Computed values

crystal; system; theory; remark; result
GaN(10-10), with one NH2 on each top Ga and one H on each top N, after adsorbing 6.1 HF per nm²; reaction HF(g) → HF(surface, split or whole), 0.99 nm² cell; rev-vdW-DF2//r²SCAN+rVV10; not checked against measurements; "mean reaction energy between zero coverage and this coverage -1.30 eV; mean energy of reaction for raising the coverage from 4.1 per nm² to this value -1.39 eV"
originally pristine β-phase Si₃N₄(101̄0) surface that has adsorbed 0.8 HBr per square nanometer; reaction HBr(g) → HBr(surface, split or whole), 1.32 nm² cell; RPBE//r²SCAN+rVV10; "not checked against measurements; a rebuilt layer, which a real surface needn't reach"; mean reaction energy between zero coverage and this coverage -3.58 eV
clean (2×2) adatom-reconstructed Si(111) surface, with rest atoms, after uptake of 15.6 Cl atoms/nm²; reaction Cl(g) → Cl(surface), 1.53 nm² cell; r²SCAN+rVV10; "this method missed its lab check on metals; a rebuilt layer, which a real surface needn't reach"; mean reaction energy between zero coverage and this coverage -3.36 eV
Ge(111) bearing one Cl per top Ge atom, following adsorption of 1.6 Cl per nm²; reaction HCl(g) → Cl(surface) + 1/2 H2(g), 1.25 nm² cell; HSE06//r²SCAN+rVV10; "r2SCAN+rVV10 missed its lab check on metals; a rebuilt layer, which a real surface needn't reach"; mean reaction energy between zero coverage and this coverage 0.68 eV
initially bare rutile SnO2(110), after replacing 7.0 O per nm² by 2 Br each; reaction O(surface) + 2 HBr(g) → 2 Br(surface) + H2O(g), 1.29 nm² cell; r²SCAN+rVV10; "not checked against measurements; a rebuilt layer, which a real surface needn't reach; sensitive to the slab's thickness"; "mean reaction energy between zero coverage and this coverage -0.72 eV; mean energy of reaction for raising the coverage from 4.7 per nm² to this value 1.03 eV"
H-covered cubic TaN(100) at a coverage of 20.8 H atoms/nm², starting from the clean surface; reaction H(g) → H(surface), 0.77 nm² cell; RPBE//r²SCAN+rVV10; "not checked against measurements; a rebuilt layer, which a real surface needn't reach; r2SCAN+rVV10's magnetism here may be an artefact; the slab may be too thin; the starting surface has a lower form"; mean reaction energy between zero coverage and this coverage -2.61 eV
initially bare tetragonal SrTiO3(001), TiO2-ended, after replacing 2.5 O per nm² by S; reaction O(surface) + 1/2 S2(g) → S(surface) + 1/2 O2(g), 1.21 nm² cell; r²SCAN+rVV10; "not checked against measurements; a rebuilt layer, which a real surface needn't reach"; mean reaction energy between zero coverage and this coverage 1.48 eV
6.5 H atoms nm⁻² on initially bare Si₀.₅Ge₀.₅(100) with p(2×2) buckled dimers; reaction H(g) → H(surface), 1.23 nm² cell; HSE06//r²SCAN+rVV10; "r2SCAN+rVV10 missed its lab check on metals; one random arrangement of the alloy"; mean reaction energy between zero coverage and this coverage -3.12 eV